MgOZn$_{3}$ [Pm$\bar{3}$m, #221]
functional: r²SCAN
V/N: 15 Å³/atom

La-Y-Ir-Zn compound LaYIr2Zn [#59], at 4.5 GPa
functional: r²SCAN
lattice constant a: 5.836 angstrom
unit cell dimension b: 8.346 angstrom
lattice parameter c: 8.324 angstrom
ρ$_{calc}$: 11.10 g cm⁻³
average nearest-neighbour interatomic distance: 2.702 angstrom
shortest center-to-vertex distance in the Ir coordination polyhedron: 2.528 angstrom

TiSn3SSe7 [Pm]
functional: rev-vdW-DF2
power reflection coefficient at 589 nm: 37.37 %
refractive index at a wavelength of 589 nm: 3.387
k (589 nm): 1.545
refractive index at a wavelength of 193 nm: 1.103
k (193 nm): 2.320

ClPrTe [P4/nmm, #129]
functional: PBEsol+D3(BJ)
magnetic moment per atom: 0.7 μB per atom

Ca$_{2}$O$_{8}$SnTi$_{2}$ [C2/m, #12], +3% uniaxial deformation along [001], cell otherwise fixed
functional: HSE06
calculated smallest direct gap: 4.779 eV
orientationally averaged effective hole mass (harmonic average): 2.488 m₀
tension-positive uniaxial stress: 7.695 GPa

ordered In$_{0.1}$Ga$_{0.1}$Al$_{0.8}$As$_{0.4}$P$_{0.6}$ [Pm, #6], +0.75% equibiaxial strain in (001)
functional: TASK
calculated band gap E$_{g}$: 2.4 eV

Al$_{6}$AsN$_{2}$P$_{3}$ [P3m1, #156], +1% equibiaxial strain in (0001)
functional: r²SCAN
lattice constant a: 3.673 angstrom
lattice parameter c: 17.89 angstrom
ρ$_{calc}$: 2.842 g cm⁻³
average nearest-neighbour interatomic distance: 2.141 angstrom
shortest center-to-vertex distance in the Al coordination polyhedron: 1.878 angstrom
maximum first-shell bond length around aluminum: 2.443 angstrom

Mn$_{4}$Se$_{8}$Sn [R$\bar{3}$m, #166], spins antiparallel between neighbouring (10$\bar{1}$0) planes
functional: HSE06
calculated band gap E$_{g}$: 0.0 eV